Simulation summary

Task: estimate the transition-state theory on r²SCAN+rVV10 result for the reaction HfCp(NMe2)3 → C11H22HfN3* + H* (by C-H scission; HfCp(NMe2)3 = (cyclopentadienyl)tris(dimethylamido)hafnium) at a full inhibitor layer of benzaldehyde (bound by benzaldehyde → C7H5O* + ½ H2; 2.5 per nm²) on clean Ru(0001) (supercell area 1.57 nm², p_gas = 10 Pa) (remark: not checked against measurements; a product has no bond to the surface, and might desorb; with estimated vibrations).
Answer: log10 of the back-reaction rate constant in s⁻¹ at 250 °C 8.8

Task: estimate the transition-state theory on r²SCAN+rVV10 result for the reaction Ru(tmm)(CO)3 → Ru(tmm)(CO)2* + CO* (Ru(tmm)(CO)3 = tricarbonyl(trimethylenemethane)ruthenium) at a full inhibitor layer of CF3COOH (bound by CF3COOH → C2O2F3* + ½ H2; 5.6 per nm²), less one molecule per cell, on bare TiN(100) (1.78 nm² cell, gas at 10 Pa) (remark: not checked against measurements; from a constrained structure, not a true saddle; with estimated vibrations).
Answer: log10 of the back-reaction rate constant in s⁻¹ at 250 °C 11.0

Q: What does transition-state theory on optB88-vdW//r²SCAN+rVV10 give for the reaction SiH(NMe2)3 → Si(NMe2)3* + H* (SiH(NMe2)3 = tris(dimethylamino)silane) at a full inhibitor layer of aniline (bound by aniline → C6H6N* + ½ H2; 2.0 per nm²), less one molecule per cell, on clean W(110) (supercell area 1.48 nm², p_gas = 10 Pa) (remark: not checked against measurements; from a constrained structure, not a true saddle; with estimated vibrations)?
A: The log10 of the back-reaction rate constant in s⁻¹ at 250 °C is 9.8 and the log10 of the reaction probability per surface collision at 250 °C is 0.0.